Simulation summary

CI4 (space group I-42m), +0.8% uniaxial strain along [110]
functional: r2SCAN+D3(BJ)
energy relative to the unstrained structure: 0.059 meV/atom
uniaxial stress σ (positive in tension): 0.093 GPa

CrLi$_{2}$NaO$_{4}$ (space group I-42m)
functional: DFT (PBEsol)
density of electronic states g(E) within roughly 0.2 eV on either side of the Fermi level: 0.527 states/eV per atom
spin polarisation of the electronic states near the Fermi level: 100 %
maximum atom-resolved spin moment: 0.905 μB

GeNi$_{2}$Si (space group P4/nmm), biaxially strained by +1.5% in the (001) plane
functional: DFT (PBEsol)
remark: doubtful
density of electronic states g(E) within roughly 0.2 eV on either side of the Fermi level: 0.311 states/eV per atom
energy relative to the unstrained structure: 4.580 meV/atom

Co$_{2}$IrW (space group Cmcm), biaxially strained by +0.8% in the (010) plane
functional: DFT (PBEsol)
a: 5.334 Å
lattice parameter b: 8.893 Å
c lattice constant: 4.184 Å
ρ$_{calc}$: 16.53 g/cm³
average nearest-neighbour interatomic distance: 2.522 Å
minimum first-shell distance around W: 2.521 Å